aqueous [MnF2(H2O)4]⁺, octahedral, quintet
functional: ωB97M-V/SMD//B3LYP-D4 with no outer waters
ε_HOMO: -11.036 eV
ε_LUMO (orbital may be diffuse): -1.265 eV
solvation energy ΔE_solv in implicit solvent: -327.1 kJ mol⁻¹
electric dipole moment μ (centre-of-mass origin): 4.85 D